Relaxed structures from a DFT study of these cases:
- Si(NCO)4 adsorbed on a full inhibitor layer of (dimethylamino)trimethylsilane (bound by SiMe3(NMe2) + H* → SiC3H9* + C2H7N; 0.7 per nm²) on methylated amorphous SiO2 (a model of SiOCH), with 2.8 Si-CH3 and 1.4 OH per nm²
- the reaction O-H* + Si(NCO)4 → O-Si(NCO)3* + HNCO at a full inhibitor layer of (dimethylamino)trimethylsilane (bound by SiMe3(NMe2) + H* → SiC3H9* + C2H7N; 0.7 per nm²) on methylated amorphous SiO2 (a model of SiOCH), with 2.8 Si-CH3 and 1.4 OH per nm²
- the reaction O-[C3H9Si]* + Si(NCO)4 → O-Si(NCO)3* + [C3H9Si]NCO at a full inhibitor layer of (dimethylamino)trimethylsilane (bound by SiMe3(NMe2) + H* → SiC3H9* + C2H7N; 0.7 per nm²) on methylated amorphous SiO2 (a model of SiOCH), with 2.8 Si-CH3 and 1.4 OH per nm²

They can include metastable forms and reference structures, such as a clean host or a free molecule. Learned potentials proposed many of the starting structures, and made any amorphous part.

A slab (C11H28N4O60Si31), relaxed in r2SCAN+rVV10 with the first 34 atoms held:
134
Lattice="12.0481 0 0 -0.1842 12.0409 0 0 0 30" pbc="T T F"
H 6.495 8.504 6
H 1.397 2.37 6.221
H 5.891 4.253 6.189
H 11.44 11.547 6.235
O 0.269 11.591 6.618
O 0.771 2.226 6.933
O 8.161 3.645 7.092
H 10.633 4.226 7.212
Si 6.606 3.958 7.436
Si 6.571 8.685 7.449
Si 0.771 0.764 7.654
O 7.192 10.182 7.744
H 2.94 4.14 7.884
Si 9.444 3.98 8.027
O 5.941 2.668 8.148
O 7.549 7.546 8.092
O 5.076 8.57 8.086
O 2.237 0.405 8.21
O 6.488 5.182 8.481
O 9.145 0.083 8.704
O 11.695 0.874 8.784
O 9.067 5.368 8.81
O 3.884 10.753 8.875
O 9.703 2.679 8.951
Si 7.654 6.183 8.968
Si 7.948 10.878 9.001
Si 3.326 0.06 9.346
Si 10.2 1.178 9.301
Si 4.285 9.267 9.312
O 8.806 9.659 9.647
O 2.968 8.441 9.835
O 6.863 11.426 10.101
O 5.329 9.28 10.562
O 2.308 11.819 10.685
Si 3.016 4.297 9.33
O 3.016 5.893 9.464
O 4.473 1.163 9.662
Si 5.368 2.514 9.671
O 4.383 3.744 9.989
O 1.8 3.6 10.148
O 7.31 6.461 10.519
Si 2.848 7.022 10.575
O 6.536 2.629 10.811
O 10.321 1.084 10.904
Si 9.201 9.484 11.213
O 1.401 6.791 11.275
O 11.724 3.255 11.537
O 10.678 10.036 11.478
O 4.132 7.031 11.582
Si 1.295 3.317 11.663
O 9.02 7.97 11.721
Si 7.091 11.468 11.715
Si 10.466 2.328 11.932
O 9.042 3.154 11.871
Si 4.969 8.398 11.915
Si 7.577 2.416 12.041
Si 7.676 7.091 11.955
Si 2.004 0.301 12.128
O 7.926 0.849 12.066
O 8.175 10.352 12.097
O 1.968 1.933 12.211
O 0.316 11.838 12.339
O 6.407 7.963 12.518
O 1.673 4.579 12.637
Si 1.153 6.125 12.74
O 5.861 11.26 12.742
Si 11.424 10.617 12.786
O 3.974 9.244 12.865
O 8.003 5.972 13.048
O 0.263 9.362 13.287
O 2.742 11.621 13.251
O 10.765 1.818 13.422
O 11.7 6.141 13.361
O 7.081 2.77 13.544
O 1.931 7.188 13.715
H 9.216 3.889 13.755
Si 3.359 10.285 13.943
O 10.394 11.247 13.883
Si 1.136 8.489 14.332
Si 5.967 11.252 14.407
Si 10.323 0.705 14.516
O 9.196 4.294 14.632
Si 8.518 5.782 14.584
H 7.046 9.114 14.728
H 8.272 10.376 14.733
O 8.771 1.014 14.832
O 6.22 0.733 14.92
Si 7.376 1.869 14.912
Si 11.308 6.495 14.941
O 2.261 9.515 14.872
O 4.529 10.718 14.943
O 3.774 5.072 14.964
O 9.721 6.828 14.958
C 7.265 10.13 15.06
H 2.249 1.022 15.309
O 0.088 7.858 15.39
H 6.298 5.392 15.493
C 3.712 6.029 15.624
H 1.631 2.636 15.659
H 11.455 4.178 15.743
H 6.795 7.08 15.7
O 11.184 0.86 15.841
C 7.132 6.042 15.758
C 1.863 1.665 16.104
H 0.879 5.094 16.118
C 11.836 5.144 16.073
H 7.234 10.149 16.153
N 3.662 7.047 16.264
C 7.219 2.768 16.501
H 6.284 3.327 16.547
H 8.051 3.434 16.71
H 0.991 10.617 16.718
H 2.676 1.806 16.819
H 7.427 5.837 16.788
Si 0.376 0.916 16.931
H 11.468 5.335 17.084
H 7.177 2.006 17.284
C 0.537 11.219 17.508
N 4.118 9.316 17.737
Si 3.521 7.749 17.795
C 4.048 10.512 17.793
H 11.667 10.722 17.83
O 4.041 11.674 17.862
H 11.575 2.962 18.035
N 1.924 7.727 18.311
C 11.839 1.954 18.36
C 0.729 7.799 18.366
H 1.227 11.234 18.356
O 11.62 7.848 18.476
H 10.957 1.511 18.828
N 4.43 6.855 18.91
H 0.566 2.041 19.125
C 5.462 6.281 19.139
O 6.435 5.707 19.419

A slab (C11H28N4O60Si31), relaxed in r2SCAN+rVV10 with the first 34 atoms held:
134
Lattice="12.0481 0 0 -0.1842 12.0409 0 0 0 30" pbc="T T F"
H 6.495 8.504 6
H 1.397 2.37 6.221
H 5.891 4.253 6.189
H 11.44 11.547 6.235
O 0.269 11.591 6.618
O 0.771 2.226 6.933
O 8.161 3.645 7.092
H 10.633 4.226 7.212
Si 6.606 3.958 7.436
Si 6.571 8.685 7.449
Si 0.771 0.764 7.654
O 7.192 10.182 7.744
H 2.94 4.14 7.884
Si 9.444 3.98 8.027
O 5.941 2.668 8.148
O 7.549 7.546 8.092
O 5.076 8.57 8.086
O 2.237 0.405 8.21
O 6.488 5.182 8.481
O 9.145 0.083 8.704
O 11.695 0.874 8.784
O 9.067 5.368 8.81
O 3.884 10.753 8.875
O 9.703 2.679 8.951
Si 7.654 6.183 8.968
Si 7.948 10.878 9.001
Si 3.326 0.06 9.346
Si 10.2 1.178 9.301
Si 4.285 9.267 9.312
O 8.806 9.659 9.647
O 2.968 8.441 9.835
O 6.863 11.426 10.101
O 5.329 9.28 10.562
O 2.308 11.819 10.685
Si 3.018 4.299 9.331
O 3.019 5.894 9.469
O 4.474 1.163 9.662
Si 5.369 2.513 9.671
O 4.386 3.744 9.991
O 1.803 3.602 10.149
O 7.303 6.461 10.517
Si 2.844 7.023 10.58
O 6.535 2.622 10.816
O 10.323 1.088 10.903
Si 9.202 9.475 11.211
O 1.399 6.787 11.281
O 11.725 3.263 11.536
O 10.684 10.012 11.476
O 4.127 7.037 11.588
Si 1.297 3.32 11.665
O 9.014 7.963 11.721
Si 7.097 11.468 11.712
Si 10.469 2.333 11.927
O 9.041 3.156 11.874
Si 4.965 8.403 11.918
Si 7.582 2.41 12.042
Si 7.668 7.089 11.954
Si 1.995 0.3 12.127
O 7.941 0.845 12.065
O 8.176 10.348 12.094
O 1.964 1.932 12.21
O 0.302 11.842 12.313
O 6.404 7.965 12.518
O 1.681 4.578 12.642
O 5.863 11.276 12.738
Si 1.151 6.124 12.75
Si 11.435 10.607 12.774
O 3.981 9.257 12.872
O 7.989 5.964 13.043
O 0.297 9.376 13.285
O 2.715 11.616 13.261
O 10.768 1.819 13.415
O 11.696 6.13 13.366
O 7.083 2.747 13.55
O 1.928 7.183 13.724
H 9.224 3.9 13.756
O 10.394 11.233 13.865
Si 3.347 10.289 13.952
Si 1.139 8.481 14.344
Si 5.967 11.245 14.4
Si 10.342 0.694 14.496
O 9.166 4.289 14.638
Si 8.499 5.782 14.582
H 7.027 9.09 14.715
H 8.264 10.342 14.663
O 8.795 1 14.848
O 6.25 0.714 14.949
Si 7.4 1.856 14.918
Si 11.296 6.494 14.944
O 9.704 6.826 14.948
O 2.278 9.492 14.892
O 4.521 10.742 14.941
C 7.266 10.108 15.026
O 0.055 7.874 15.378
H 6.231 5.467 15.464
C 7.103 6.059 15.746
H 6.819 7.115 15.715
O 11.267 0.85 15.79
H 11.457 4.181 15.765
H 0.866 5.129 16.138
C 11.823 5.155 16.087
H 7.276 10.149 16.118
C 7.263 2.758 16.51
O 3.178 6.863 16.514
H 6.319 3.3 16.581
H 8.09 3.439 16.687
H 7.378 5.819 16.774
C 3.854 7.723 16.913
H 0.988 10.737 16.932
H 9.981 10.259 17.003
H 11.45 5.35 17.096
H 1.823 0.305 17.266
O 4.289 1.164 17.34
H 7.261 1.999 17.298
N 4.575 8.609 17.281
Si 11.409 0.332 17.358
C 4.826 0.172 17.62
H 8.897 11.542 17.57
C 0.869 11.627 17.555
C 9.895 11.108 17.687
N 5.26 11.226 17.923
H 11.966 2.576 18.219
H 10.226 2.29 18.286
C 11.204 1.827 18.444
O 8.748 7.829 18.367
Si 5.242 9.625 18.448
C 7.794 8.475 18.529
H 1.043 11.338 18.595
N 6.838 9.169 18.745
H 9.973 10.719 18.706
H 11.286 1.57 19.502
N 4.384 9.494 19.901
C 3.357 9.654 20.505
O 2.392 9.785 21.141

A slab (C11H28N4O60Si31), relaxed in r2SCAN+rVV10 with the first 34 atoms held:
134
Lattice="12.0481 0 0 -0.1842 12.0409 0 0 0 30" pbc="T T F"
H 6.495 8.504 6
H 1.397 2.37 6.221
H 5.891 4.253 6.189
H 11.44 11.547 6.235
O 0.269 11.591 6.618
O 0.771 2.226 6.933
O 8.161 3.645 7.092
H 10.633 4.226 7.212
Si 6.606 3.958 7.436
Si 6.571 8.685 7.449
Si 0.771 0.764 7.654
O 7.192 10.182 7.744
H 2.94 4.14 7.884
Si 9.444 3.98 8.027
O 5.941 2.668 8.148
O 7.549 7.546 8.092
O 5.076 8.57 8.086
O 2.237 0.405 8.21
O 6.488 5.182 8.481
O 9.145 0.083 8.704
O 11.695 0.874 8.784
O 9.067 5.368 8.81
O 3.884 10.753 8.875
O 9.703 2.679 8.951
Si 7.654 6.183 8.968
Si 7.948 10.878 9.001
Si 3.326 0.06 9.346
Si 10.2 1.178 9.301
Si 4.285 9.267 9.312
O 8.806 9.659 9.647
O 2.968 8.441 9.835
O 6.863 11.426 10.101
O 5.329 9.28 10.562
O 2.308 11.819 10.685
Si 3.015 4.297 9.33
O 3.012 5.893 9.465
O 4.474 1.163 9.663
Si 5.368 2.514 9.671
O 4.384 3.745 9.99
O 1.8 3.597 10.146
O 7.31 6.462 10.519
Si 2.848 7.022 10.576
O 6.537 2.628 10.812
O 10.323 1.084 10.905
Si 9.203 9.483 11.213
O 1.401 6.794 11.277
O 11.725 3.255 11.541
O 10.679 10.037 11.478
O 4.133 7.029 11.581
Si 1.296 3.316 11.663
O 9.024 7.968 11.721
Si 7.091 11.466 11.715
Si 10.467 2.327 11.934
O 9.042 3.152 11.873
Si 4.97 8.397 11.915
Si 7.578 2.413 12.041
Si 7.678 7.091 11.955
Si 2.005 0.299 12.129
O 7.928 0.846 12.065
O 8.174 10.349 12.097
O 1.968 1.932 12.211
O 0.317 11.836 12.343
O 6.408 7.962 12.518
O 1.678 4.579 12.635
Si 1.156 6.125 12.741
O 5.861 11.26 12.743
Si 11.425 10.614 12.788
O 3.974 9.242 12.866
O 8.007 5.97 13.046
O 0.262 9.357 13.289
O 2.745 11.62 13.25
O 10.765 1.815 13.423
O 11.703 6.136 13.362
O 7.078 2.765 13.543
H 9.219 3.886 13.748
O 1.934 7.186 13.718
Si 3.359 10.284 13.944
O 10.394 11.242 13.885
Si 1.137 8.486 14.334
Si 5.967 11.251 14.409
Si 10.323 0.701 14.518
O 9.197 4.288 14.627
Si 8.52 5.777 14.582
H 7.043 9.112 14.724
H 8.272 10.371 14.736
O 8.771 1.01 14.835
O 6.219 0.731 14.924
Si 7.376 1.867 14.914
Si 11.311 6.489 14.942
O 2.261 9.513 14.874
O 4.529 10.715 14.944
O 3.722 5.059 15.025
O 9.723 6.821 14.962
C 7.264 10.127 15.061
H 2.246 1.004 15.313
O 0.09 7.853 15.393
H 6.29 5.394 15.473
H 1.647 2.621 15.687
C 3.689 6.03 15.667
H 6.798 7.076 15.701
O 11.186 0.857 15.842
H 11.438 4.174 15.751
C 7.127 6.035 15.751
C 1.87 1.641 16.117
H 0.887 5.065 16.084
C 11.843 5.134 16.069
H 7.231 10.14 16.154
N 3.67 7.061 16.286
C 7.221 2.77 16.502
H 6.293 3.342 16.543
H 8.06 3.426 16.713
H 0.977 10.597 16.725
H 2.687 1.762 16.833
H 7.413 5.817 16.781
Si 0.374 0.901 16.938
H 11.505 5.336 17.088
H 7.166 2.01 17.286
C 0.52 11.2 17.513
Si 3.54 7.771 17.817
N 4.178 9.323 17.756
C 4.085 10.519 17.807
H 11.645 10.708 17.827
O 4.06 11.681 17.872
H 11.589 2.955 18.042
N 1.941 7.803 18.33
C 11.836 1.942 18.365
C 0.745 7.793 18.376
H 1.205 11.207 18.367
O 11.633 7.776 18.478
H 10.941 1.508 18.819
N 4.425 6.86 18.941
H 0.553 2.014 19.141
C 5.402 6.189 19.141
O 6.324 5.527 19.399

A slab (C10H27N3O59Si31), relaxed in r2SCAN+rVV10 with the first 34 atoms held:
130
Lattice="12.0481 0 0 -0.1842 12.0409 0 0 0 30" pbc="T T F"
H 6.495 8.504 6
H 1.397 2.37 6.221
H 5.891 4.253 6.189
H 11.44 11.547 6.235
O 0.269 11.591 6.618
O 0.771 2.226 6.933
O 8.161 3.645 7.092
H 10.633 4.226 7.212
Si 6.606 3.958 7.436
Si 6.571 8.685 7.449
Si 0.771 0.764 7.654
O 7.192 10.182 7.744
H 2.94 4.14 7.884
Si 9.444 3.98 8.027
O 5.941 2.668 8.148
O 7.549 7.546 8.092
O 5.076 8.57 8.086
O 2.237 0.405 8.21
O 6.488 5.182 8.481
O 9.145 0.083 8.704
O 11.695 0.874 8.784
O 9.067 5.368 8.81
O 3.884 10.753 8.875
O 9.703 2.679 8.951
Si 7.654 6.183 8.968
Si 7.948 10.878 9.001
Si 3.326 0.06 9.346
Si 10.2 1.178 9.301
Si 4.285 9.267 9.312
O 8.806 9.659 9.647
O 2.968 8.441 9.835
O 6.863 11.426 10.101
O 5.329 9.28 10.562
O 2.308 11.819 10.685
Si 3.024 4.29 9.32
O 3.031 5.886 9.456
O 4.473 1.161 9.665
Si 5.365 2.515 9.662
O 4.391 3.749 9.97
O 1.82 3.558 10.123
O 7.315 6.378 10.547
Si 2.852 7.017 10.56
O 6.544 2.646 10.773
O 10.341 1.088 10.904
O 1.387 6.773 11.224
Si 9.189 9.486 11.21
O 11.752 3.263 11.516
O 10.668 9.992 11.542
Si 1.32 3.286 11.639
O 4.115 7.045 11.591
O 9 7.955 11.634
O 9.061 3.2 11.705
Si 7.092 11.503 11.728
Si 10.459 2.378 11.89
Si 4.972 8.4 11.924
O 7.917 0.895 12.049
Si 7.622 2.481 11.967
Si 7.688 7.063 11.954
Si 1.969 0.264 12.124
O 8.167 10.366 12.096
O 1.95 1.896 12.22
O 0.281 11.8 12.331
O 6.409 7.932 12.507
O 1.738 4.554 12.591
Si 1.162 6.079 12.673
O 4.674 4.26 12.849
Si 11.388 10.611 12.847
O 5.894 11.3 12.807
O 4.025 9.247 12.916
O 8.101 6.095 13.188
O 2.657 11.538 13.246
O 11.707 6.003 13.287
O 10.702 1.892 13.402
O 7.185 2.916 13.466
O 0.167 9.357 13.461
O 1.905 7.149 13.661
C 4.882 4.803 13.855
O 10.363 11.309 13.908
H 10.093 8.414 13.966
H 8.474 9.092 14.032
Si 3.312 10.245 13.977
Si 1.087 8.38 14.381
Si 10.259 0.779 14.487
C 9.161 8.419 14.529
Si 5.854 11.447 14.468
Si 8.61 6.681 14.64
O 6.091 0.984 14.835
O 8.691 1.038 14.775
Si 7.365 1.995 14.818
N 5.041 5.336 14.92
Si 11.508 6.078 14.935
O 2.254 9.393 14.893
O 4.422 10.855 14.957
O 9.915 5.879 15.204
H 8.109 10.739 15.28
O 0.065 7.574 15.375
H 6.889 9.457 15.439
H 1.966 0.345 15.455
H 0.007 3.765 15.499
H 9.384 8.81 15.523
C 7.068 10.529 15.489
H 1.442 4.799 15.626
O 7.393 6.469 15.705
O 11.088 1.017 15.83
C 0.368 4.747 15.816
Si 5.828 6.321 16.035
N 5.051 7.833 16.05
H 11.589 10.122 16.231
C 7.379 3.028 16.326
H 8.101 3.844 16.269
C 1.794 0.717 16.467
H 2.026 1.786 16.464
H 6.383 3.442 16.484
H 6.854 10.848 16.515
H 0.212 4.836 16.893
C 4.51 8.546 16.861
Si 0.042 0.414 17.004
H 2.513 0.218 17.121
H 7.627 2.411 17.192
C 11.54 10.638 17.192
N 5.64 5.66 17.586
O 3.985 9.269 17.604
H 10.535 10.482 17.593
H 0.201 10.15 17.865
H 11.867 2.411 18.439
C 6.127 5.092 18.527
C 11.698 1.339 18.568
H 10.656 1.198 18.862
H 0.279 1.001 19.394
O 6.54 4.543 19.466

A slab (C7H28O56Si30), relaxed in r2SCAN+rVV10 with the first 34 atoms held:
121
Lattice="12.0481 0 0 -0.1842 12.0409 0 0 0 27.5" pbc="T T F"
H 6.495 8.504 6
H 1.397 2.37 6.221
H 5.891 4.253 6.189
H 11.44 11.547 6.235
O 0.269 11.591 6.618
O 0.771 2.226 6.933
O 8.161 3.645 7.092
H 10.633 4.226 7.212
Si 6.606 3.958 7.436
Si 6.571 8.685 7.449
Si 0.771 0.764 7.654
O 7.192 10.182 7.743
H 2.94 4.14 7.884
Si 9.444 3.98 8.027
O 5.941 2.668 8.148
O 7.549 7.546 8.092
O 5.076 8.57 8.086
O 2.237 0.405 8.21
O 6.488 5.182 8.481
O 9.145 0.083 8.704
O 11.695 0.874 8.784
O 9.067 5.368 8.81
O 3.884 10.753 8.875
O 9.703 2.679 8.951
Si 7.654 6.183 8.968
Si 7.948 10.878 9
Si 3.326 0.06 9.347
Si 10.2 1.178 9.301
Si 4.285 9.267 9.312
O 8.806 9.659 9.647
O 2.968 8.441 9.835
O 6.863 11.426 10.101
O 5.329 9.28 10.562
O 2.308 11.819 10.685
Si 3.015 4.298 9.331
O 3.013 5.894 9.466
O 4.473 1.164 9.663
Si 5.368 2.515 9.67
O 4.383 3.745 9.99
O 1.803 3.603 10.155
O 7.305 6.466 10.515
Si 2.85 7.023 10.579
O 6.539 2.633 10.807
O 10.325 1.086 10.904
Si 9.201 9.485 11.214
O 1.409 6.787 11.289
O 11.729 3.254 11.547
O 10.677 10.038 11.483
O 4.137 7.031 11.581
Si 1.3 3.314 11.67
O 9.021 7.971 11.72
Si 7.09 11.468 11.715
Si 10.471 2.325 11.937
O 9.045 3.152 11.881
Si 7.676 7.093 11.95
Si 4.971 8.399 11.916
Si 7.578 2.414 12.037
Si 2.007 0.295 12.131
O 7.93 0.849 12.057
O 8.173 10.352 12.098
O 1.974 1.929 12.216
O 0.317 11.838 12.34
O 6.411 7.965 12.517
O 1.683 4.572 12.652
O 5.861 11.27 12.746
Si 1.156 6.12 12.753
Si 11.433 10.611 12.789
O 3.98 9.244 12.868
O 8.002 5.961 13.028
O 0.278 9.358 13.278
O 2.741 11.612 13.255
O 10.772 1.811 13.425
O 11.695 6.13 13.356
O 7.065 2.762 13.536
H 9.213 3.889 13.737
O 1.929 7.169 13.742
O 10.413 11.24 13.897
Si 3.357 10.277 13.953
Si 1.134 8.479 14.339
Si 5.96 11.253 14.413
Si 10.317 0.699 14.515
O 9.178 4.283 14.619
Si 8.499 5.771 14.569
H 7.061 9.123 14.697
H 8.272 10.395 14.737
O 8.758 0.997 14.803
O 6.209 0.735 14.934
Si 7.373 1.862 14.902
Si 11.292 6.494 14.931
O 2.265 9.498 14.876
O 9.701 6.816 14.951
O 4.526 10.715 14.951
C 7.266 10.133 15.052
H 2.216 0.995 15.232
H 6.238 5.429 15.433
O 0.056 7.864 15.377
H 1.547 2.607 15.486
C 7.094 6.042 15.719
H 6.788 7.089 15.669
H 11.393 4.191 15.779
O 11.135 0.878 15.866
C 1.824 1.677 15.989
H 0.861 5.072 16.076
C 11.819 5.151 16.071
H 7.226 10.128 16.144
C 7.258 2.762 16.496
H 6.334 3.336 16.567
H 0.728 10.581 16.638
H 2.646 1.9 16.675
H 8.105 3.416 16.677
H 7.355 5.821 16.754
Si 0.376 0.942 16.898
H 11.504 5.378 17.092
H 7.231 1.999 17.279
C 0.556 11.256 17.478
H 11.73 3.038 18.027
H 11.778 10.854 18.068
H 1.456 11.234 18.098
C 11.916 2.009 18.336
H 11.004 1.625 18.798
H 0.647 2.024 19.101

A slab (C11H28N4O60Si31), relaxed in r2SCAN+rVV10 with the first 34 atoms held:
134
Lattice="12.0481 0 0 -0.1842 12.0409 0 0 0 30" pbc="T T F"
H 6.495 8.504 6
H 1.397 2.37 6.221
H 5.891 4.253 6.189
H 11.44 11.547 6.235
O 0.269 11.591 6.618
O 0.771 2.226 6.933
O 8.161 3.645 7.092
H 10.633 4.226 7.212
Si 6.606 3.958 7.436
Si 6.571 8.685 7.449
Si 0.771 0.764 7.654
O 7.192 10.182 7.744
H 2.94 4.14 7.884
Si 9.444 3.98 8.027
O 5.941 2.668 8.148
O 7.549 7.546 8.092
O 5.076 8.57 8.086
O 2.237 0.405 8.21
O 6.488 5.182 8.481
O 9.145 0.083 8.704
O 11.695 0.874 8.784
O 9.067 5.368 8.81
O 3.884 10.753 8.875
O 9.703 2.679 8.951
Si 7.654 6.183 8.968
Si 7.948 10.878 9.001
Si 3.326 0.06 9.346
Si 10.2 1.178 9.301
Si 4.285 9.267 9.312
O 8.806 9.659 9.647
O 2.968 8.441 9.835
O 6.863 11.426 10.101
O 5.329 9.28 10.562
O 2.308 11.819 10.685
Si 3.015 4.297 9.334
O 3.014 5.891 9.476
O 4.476 1.163 9.665
Si 5.37 2.514 9.671
O 4.384 3.742 9.992
O 1.802 3.598 10.156
O 7.291 6.471 10.511
Si 2.852 7.026 10.585
O 6.547 2.635 10.807
O 10.334 1.086 10.906
Si 9.206 9.466 11.206
O 1.415 6.798 11.301
O 10.701 9.985 11.433
O 11.736 3.251 11.571
O 4.135 7.04 11.59
Si 1.308 3.317 11.676
O 9.007 7.957 11.722
Si 7.102 11.462 11.714
O 9.06 3.141 11.901
Si 4.962 8.412 11.922
O 7.944 0.845 12.042
Si 10.485 2.313 11.951
Si 7.587 2.408 12.035
Si 7.653 7.093 11.951
Si 2.006 0.296 12.13
O 8.195 10.353 12.092
O 1.976 1.929 12.221
O 0.312 11.831 12.303
O 6.403 7.985 12.521
O 1.697 4.578 12.648
Si 11.459 10.574 12.727
Si 1.164 6.123 12.761
O 5.881 11.27 12.756
O 3.967 9.264 12.866
O 7.939 5.948 13.026
O 0.331 9.348 13.224
O 11.698 6.135 13.341
O 2.726 11.627 13.27
O 10.796 1.776 13.441
O 7.074 2.738 13.538
H 9.217 3.931 13.713
O 1.937 7.16 13.764
O 10.397 11.182 13.808
Si 3.346 10.289 13.963
Si 1.14 8.483 14.334
Si 5.963 11.246 14.423
Si 10.306 0.616 14.452
O 9.162 4.303 14.604
Si 8.477 5.789 14.56
H 8.259 10.328 14.725
O 8.761 0.93 14.765
H 3.012 2.584 14.843
H 7.005 9.097 14.753
Si 7.402 1.837 14.896
Si 11.261 6.519 14.905
O 9.676 6.86 14.858
O 2.259 9.505 14.888
O 6.222 0.729 14.953
O 4.521 10.726 14.953
H 4.605 3.292 15.057
C 7.252 10.112 15.071
H 3.169 4.308 15.19
O 0.023 7.896 15.343
C 3.576 3.32 15.421
H 6.227 5.499 15.505
O 11.141 0.68 15.843
H 11.43 4.216 15.752
C 7.121 6.069 15.765
H 6.854 7.127 15.767
C 11.761 5.202 16.075
H 0.801 5.194 16.171
H 7.236 10.143 16.164
C 7.39 2.757 16.479
H 6.609 3.515 16.499
H 8.343 3.242 16.68
H 7.425 5.81 16.781
N 10.452 10.299 16.883
H 3.43 0.487 17.104
H 11.345 5.398 17.066
Si 3.474 2.947 17.241
Si 10.836 11.91 17.235
H 5.071 1.07 17.292
H 7.179 2.047 17.281
C 10.175 9.199 17.277
C 4.045 1.223 17.627
O 9.896 8.119 17.611
N 1.794 3.037 17.666
H 3.959 5.24 18.018
N 0.287 11.96 18.01
C 0.693 3.001 18.109
N 9.777 0.484 18.198
H 5.4 4.23 18.17
C 4.314 4.241 18.282
O 11.642 2.964 18.53
H 3.994 1.017 18.697
C 9.331 1.342 18.914
C 1.091 0.067 19.029
H 4.093 4.077 19.339
O 8.824 2.122 19.611
O 1.745 0.206 19.981

A slab (C7H19N3O59Si30), relaxed in r2SCAN+rVV10 with the first 34 atoms held:
118
Lattice="12.0481 0 0 -0.1842 12.0409 0 0 0 30" pbc="T T F"
H 6.495 8.504 6
H 1.397 2.37 6.221
H 5.891 4.253 6.189
H 11.44 11.547 6.235
O 0.269 11.591 6.618
O 0.771 2.226 6.933
O 8.161 3.645 7.092
H 10.633 4.226 7.212
Si 6.606 3.958 7.436
Si 6.571 8.685 7.449
Si 0.771 0.764 7.654
O 7.192 10.182 7.744
H 2.94 4.14 7.884
Si 9.444 3.98 8.027
O 5.941 2.668 8.148
O 7.549 7.546 8.092
O 5.076 8.57 8.086
O 2.237 0.405 8.21
O 6.488 5.182 8.481
O 9.145 0.083 8.704
O 11.695 0.874 8.784
O 9.067 5.368 8.81
O 3.884 10.753 8.875
O 9.703 2.679 8.951
Si 7.654 6.183 8.968
Si 7.948 10.878 9.001
Si 3.326 0.06 9.346
Si 10.2 1.178 9.301
Si 4.285 9.267 9.312
O 8.806 9.659 9.647
O 2.968 8.441 9.835
O 6.863 11.426 10.101
O 5.329 9.28 10.562
O 2.308 11.819 10.685
Si 3.019 4.303 9.329
O 3.021 5.897 9.465
O 4.472 1.164 9.662
Si 5.366 2.514 9.669
O 4.384 3.745 9.99
O 1.802 3.611 10.15
O 7.309 6.464 10.516
Si 2.852 7.023 10.581
O 6.534 2.623 10.81
O 10.325 1.088 10.903
Si 9.201 9.484 11.213
O 1.41 6.783 11.289
O 11.728 3.264 11.533
O 10.677 10.039 11.483
O 4.136 7.034 11.584
Si 1.299 3.32 11.663
O 9.022 7.971 11.72
Si 7.092 11.469 11.715
Si 10.464 2.343 11.915
O 9.036 3.161 11.86
Si 4.972 8.401 11.919
Si 7.577 2.413 12.037
Si 7.678 7.091 11.953
Si 2.008 0.298 12.131
O 7.937 0.848 12.064
O 8.176 10.354 12.098
O 1.973 1.934 12.204
O 0.316 11.843 12.343
O 6.412 7.965 12.516
O 1.679 4.57 12.653
O 5.863 11.271 12.745
Si 1.155 6.12 12.755
Si 11.436 10.612 12.786
O 3.983 9.253 12.867
O 8.01 5.963 13.034
O 0.276 9.363 13.287
O 2.741 11.623 13.259
O 10.755 1.83 13.408
O 11.694 6.131 13.359
O 7.08 2.761 13.54
H 9.209 3.891 13.747
O 1.929 7.172 13.739
O 10.408 11.251 13.891
Si 3.357 10.283 13.954
Si 1.135 8.479 14.345
Si 5.964 11.249 14.412
Si 10.305 0.712 14.48
O 9.174 4.281 14.63
Si 8.499 5.772 14.579
H 7.067 9.116 14.683
H 8.274 10.391 14.743
O 8.774 1.018 14.849
O 6.227 0.728 14.933
Si 7.369 1.874 14.916
O 3.656 2.961 14.948
Si 11.298 6.49 14.939
O 2.269 9.497 14.873
O 9.707 6.809 14.962
C 7.266 10.124 15.049
O 4.526 10.724 14.952
C 2.677 2.391 15.215
N 1.645 1.813 15.434
H 6.237 5.426 15.441
O 0.056 7.865 15.379
C 7.089 6.047 15.72
H 6.776 7.092 15.658
O 11.192 0.903 15.816
H 11.393 4.19 15.787
H 0.883 5.049 16.031
C 11.842 5.142 16.068
H 7.218 10.109 16.141
Si 0.583 1.052 16.507
C 7.219 2.777 16.501
H 6.287 3.34 16.542
H 8.053 3.442 16.702
H 7.349 5.842 16.759
N 1.01 11.579 16.894
H 11.565 5.375 17.098
H 7.179 2.02 17.288
C 1.337 10.586 17.478
N 0.431 1.973 17.92
O 1.663 9.609 18.019
C 11.795 2.748 18.536
O 11.181 3.496 19.182

A molecule (C4H9NOSi), relaxed in r2SCAN+rVV10:
16
C4H9NOSi
Si 0.047 -0.068 0.016
C 1.099 -1.34 0.868
H 1.925 -1.656 0.227
H 1.526 -0.943 1.792
H 0.515 -2.226 1.124
C -0.721 -0.759 -1.531
H -1.361 -0.022 -2.02
H -1.33 -1.638 -1.31
H 0.049 -1.058 -2.246
C 1.017 1.477 -0.347
H 0.39 2.238 -0.816
H 1.846 1.264 -1.027
H 1.436 1.904 0.566
O -3.055 1.528 2.039
C -2.151 0.957 1.559
N -1.232 0.341 1.107
